| compound | symmetry | case | method | remark | result |
|---|---|---|---|---|---|
| Co2Hf3Ge4 | No. 12 | (0 1 0) surface, 6.0 Å slab | HSE06 | doubtful | E_vac − E_F 4.33 eV |
| YbHg | No. 221 | titanium-for-ytterbium substitution, site fraction 1/16 | SevenNet-0 (machine-learned potential) | - | energy of substitution 1.53 eV |
| Ta3Nb2Fe | No. 65 | (0 1 0) surface, 13.5 Å slab | r²SCAN+rVV10 | doubtful: it includes the strain energy of another functional's geometry | E_surf 2.78 J m⁻² |
| Sc2Ti2Sn2O | I4/mmm | N substituting for O, 1 in 5 | HSE06 | doubtful: the cell isn't fully relaxed | DOS within ~0.4 eV of E_F 0.600 states/eV per atom |
| BaScAu | No. 129 | zirconium-for-scandium substitution, site fraction 1/8 | HSE06 | - | DOS within ~0.4 eV of E_F 1.056 states/eV per atom |
| SrCo2Ga2 | - | thin film exposing the (100) face, thickness t ≈ 10 Å | BEEF-vdW | - | DOS within ~0.2 eV of E_F 0.734 states/eV per atom; spin polarisation of the electronic states near the Fermi level -27.11 %; largest on-site spin moment 1.147 μB |
| W3Ni2N | No. 213 | neutral tungsten vacancy, 24-atom simulation cell, with respect to the elemental phases | optPBE-vdW | doubtful: it includes the strain energy of another functional's geometry | energy of formation 1.56 eV |
| Ba4Cu3O6Se | No. 229 | - | HSE06 | - | DOS within ~0.4 eV of E_F 0.133 states/eV per atom |
| BaLa2Zn3 | No. 123 | (1 1 0) surface, 8.0 Å slab | r2SCAN | - | E_surf 0.69 J m⁻² |
| GaAlS2Se | No. 8 | lead-for-aluminum substitution, site fraction 1/6 | r²SCAN+rVV10 | - | calculated width of the largest electronic gap close to E_F 1.510 eV; calculated ε(lowest unoccupied) − ε(highest occupied) 0.086 eV |
| orthorhombic yttrium orthoaluminate | - | (0 0 1) surface, 5.2 Å slab | BEEF-vdW | - | ionization potential (IP) 5.88 eV |
| B6As5Sb | No. 6 | - | PBEsol | - | calculated width of the largest electronic gap close to E_F 0.803 eV; calculated ε(lowest unoccupied) − ε(highest occupied) 0.803 eV |
| cubic Laves phase LaAl2 | Fd-3m | In substituting for Al, 1 in 16 | r²SCAN+D3(BJ) | - | DOS within ~0.4 eV of E_F 0.547 states/eV per atom |
| UFe2Si2 | No. 139 | (1 0 0) surface, 3.9 Å slab | PBEsol | - | E_vac − E_F 4.40 eV |
| Fe4CoPt3 | C2/m | - | r2SCAN | - | DOS within ~0.4 eV of E_F 0.713 states/eV per atom; spin polarisation of the electronic states near the Fermi level -66.13 %; largest on-site spin moment 3.248 μB |
| Hg3Zn4Te7 | No. 8 | silver-for-zinc substitution (site 1 of 4), site fraction 1/12 | TM | doubtful: it includes the strain energy of another functional's geometry | energy of substitution 1.02 eV |